| Compound | Case | Method | Remark | Result |
|---|---|---|---|---|
| amorphous HfO<sub>2</sub> with 6.7 OH per 100 Å² of surface | reaction O-[C3H9Si]* + HfCpCl3 → O-Hf(C5H5)Cl2* + [C3H9Si]Cl (HfCpCl3 = trichloro(cyclopentadienyl)hafnium) at a full inhibitor layer of (dimethylamino)trimethylsilane (bound by SiMe3(NMe2) + H* → SiC3H9* + C2H7N; 2.5 per nm²), simulation cell cross-section 1.19 nm² | HSE06-D3(BJ)//r2SCAN+rVV10 | not checked against measurements; one patch of a glass that a learned potential made | transition-state energy (relative to the separated reactants) 1.53 eV; activation barrier (from the adsorbed state) 2.47 eV; reaction energy (from the separated reactants to the adsorbed products) -0.66 eV; reaction energy (from the separated reactants to the separated products) 0.03 eV |
| Ru(0001) (clean surface) | reaction [C5H14NSi]* + TiBr4 → Br* + [C5H14NSi]TiBr3* at a full inhibitor layer of (dimethylamino)trimethylsilane (bound by SiMe3(NMe2) → SiC5H14N* + ½ H2; 1.9 per nm²), simulation cell cross-section 1.57 nm² | optB88-vdW//r2SCAN+rVV10 | not checked against measurements; from a constrained structure, not a true saddle; the top may be a constrained point on the way into the layer | transition-state energy (relative to the separated reactants) -0.81 eV |